Calculated properties

When Au$_4$AlP$_{10}$ [R3m] is calculated with LAK, the density of states within about 0.4 eV of the Fermi level is 0.202 states/eV per atom.

When a substitutional sulfur impurity at the oxygen site in Sr$_2$ZrAlO$_6$ [I4/mmm] (1 in 18) is calculated with DFT-PBEsol, the density of states within about 0.4 eV of the Fermi level is 0.478 states/eV per atom.